Computed values

| Crystal | Symmetry | Case | Functional | Remark | Substitution energy E_sub [eV] |
|---|---|---|---|---|---|
| BaO8Cl2 | Fddd | P substituting for O (2-fold site), 1 in 32 | DFT (PBEsol) | doubtful: it relaxed to a cell whose proportions differ from the given one's by over 8% | 4.61 |
| BaTiO3 | Pm, No. 6 | Ge_O (next to 1 Ti), substituted fraction x = 1/18 | DFT (PBEsol) | - | 9.12 |
| Ti3GeO8 | P-4m2, No. 115 | Ta_Ti (site 1 of 2), substituted fraction x = 1/12 | OFR2 | doubtful: it includes the strain energy of another functional's geometry | 1.14 |
| scheelite-type SrMoO4 | - | Gd_Mo, substituted fraction x = 1/4 | DFT (r2SCAN) | doubtful: it includes the strain energy of another functional's geometry | 5.01 |
| ordered PtS0.8SeTe0.2 | P3m1, No. 156 | In_Pt (site 3 of 5), substituted fraction x = 1/15 | SevenNet-l3i5+D3(BJ) (machine-learned potential) | - | 0.01 |
| Cd6HgS4Se3 | R3m, No. 160 | Zn_Cd (site 4 of 6), substituted fraction x = 1/18 | hybrid DFT (HSE06) | doubtful: it includes the strain energy of another functional's geometry | -0.28 |
| Co2Pd3Ni | Cm, No. 8 | Zn_Ni, substituted fraction x = 1/6 | DFT (PBEsol) | - | -0.70 |
| Tl3TaS4 | I-43m, No. 217 | Hg_Tl, substituted fraction x = 1/12 | DFT (r2SCAN) | - | 1.71 |
| Ge4Si5C3 | P3m1 | Bi substituting for Ge (site 1 of 4), 1 in 12 | r2SCAN+SOC | doubtful: it includes the strain energy of another functional's geometry | 0.96 |
| HfVCo4 | F-43m, No. 216 | Sc_Hf, substituted fraction x = 1/4 | hybrid DFT (HSE06) | doubtful: it includes the strain energy of another functional's geometry | 0.65 |
| Ga3Se2S | P3m1, No. 156 | As_Se (site 4 of 4), substituted fraction x = 1/12 | rVV10 | - | 1.44 |
| fcc Pt | - | Fe_Pt, substituted fraction x = 1/27 | DFT (PBEsol) | doubtful | -0.88 |
| Zr2NbRh | P4/mmm, No. 123 | Pd_Rh, substituted fraction x = 1/8 | DFT (r2SCAN) | - | 0.23 |
| AgAuS2 | P-1, No. 2 | Cd_Ag, substituted fraction x = 1/9 | PET-OMAD-S (machine-learned potential) | - | -0.74 |
| Heusler ScPd2Sn | Fm-3m, No. 225 | Ta_Sc, substituted fraction x = 1/8 | hybrid DFT (HSE06) | doubtful: it includes the strain energy of another functional's geometry | 2.16 |
| TaWGe | P31m, No. 157 | Nb_Ta, substituted fraction x = 1/9 | DFT (PBEsol) | - | -0.16 |